Calculated properties

compound & symmetry & method & volume per atom [Å³/atom] \\
\hline
SrTl3 & Pm-3m & PET-MAD-S 1.6 (machine-learned potential) & 30 \\
gamma-indium(II) selenide & - & MACE-MPA-0+D3(BJ) (machine-learned potential) & 30 \\
Mg$_{2}$Au$_{3}$Ag$_{4}$ & C2/m, No. 12 & GGA-PBEsol & 17 \\
Cu2Al2S3Te & C2 & HSE & 21 \\